Simulation summary

compound, symmetry, method, shear modulus [GPa], Young's modulus [GPa]
ZrTc2Zn, Fm-3m, r2SCAN+rVV10, 53, 146
Ag6Cd5La, I41/a, r2SCAN, 14, 40
CMoTc6, P3m1, r2SCAN, 123, 325
AlBe3N7Ti4, P3m1, r2SCAN, 175, 427